Computed values

Q: What does DFT-PBEsol give for a neutral Ti-on-Al antisite in Ti4GaAlC2 in P-6m2 (32-atom cell)?
A: The density of electronic states g(E) within roughly 0.4 eV on either side of the Fermi level is 0.514 states/eV per atom.

Q: What does DFT-PBE give for C substituting for N (next to 2 Ge and 1 Si) in Ge3Si3N8 in P-6 (1 in 16)?
A: The calculated largest Eg near the Fermi energy is 1.961 eV and the calculated highest occupied to lowest unoccupied eigenvalue gap is 0.539 eV.

Task: estimate the RPBE+U result for a (11-20) slab of MgHgZnS3 in P3m1 (6.0-Å-thick slab) (remark: doubtful: it includes the strain energy of another functional's geometry).
Answer: surface formation energy 0.25 J m-2

Q: What does DFT-PBEsol give for substitutional copper on the platinum site in Mg3Pt2Al in Fd-3m (1/8 substitution)?
A: The density of electronic states g(E) within roughly 0.4 eV on either side of the Fermi level is 0.365 states/eV per atom.

Task: estimate the rev-vdW-DF2 result for an isolated sheet of GeSb2Se4.
Answer: lattice parameter along the a axis 3.988 Å and height difference Δz between the highest and lowest atoms 10.53 Å

Task: estimate the DFT-PBE result for the (100) surface of In3AsSb2 in Imm2 (9.2 Å film).
Answer: calculated energy band gap 0.73 eV

Q: What does DFT-PBEsol give for a neutral phosphorus-on-lithium antisite in NaLiAsPN4 in I-4 (32-atom host supercell, chemical potentials taken from the elemental phases)?
A: The E_form is 5.13 eV.

Task: estimate the SevenNet-l3i5 (machine-learned potential) result for TlInP2 in R3m.
Answer: lowest zone-centre optic mode frequency (negative when imaginary) 51.70 cm⁻¹

Q: What does WC give for a neutral P interstitial in Al4P3As in Pm (32-atom cell) (remark: doubtful)?
A: The calculated largest Eg near the Fermi energy is 0.368 eV.

Q: What does PET-MAD-S 1.6+D3(BJ) (machine-learned potential) give for ordered Sn2.5Ge0.5N4 in Pm (remark: doubtful: the cell and its end members may not have kept one structure)?
A: The alloy formation enthalpy from the P63/m parent compounds Ge3N4 and Sn3N4 is 32.59 meV atom⁻¹.

Task: estimate the PET-OMat-S (machine-learned potential) result for Pt3Li3ZnGe in Pmm2.
Answer: V/N 14.4 Å³/atom

Task: estimate the SevenNet-l3i5+D3(BJ) (machine-learned potential) result for ordered CoSi0.25Ge0.75 in R3.
Answer: polycrystalline transverse sound velocity 2.827 km/s and Debye temperature from elastic constants 417.0 K